Computed values

We ran r²SCANh on cubic Mg₆SbAs₃ (Ia-3) and found that its average volume per atom is 24.9 Å^3/atom.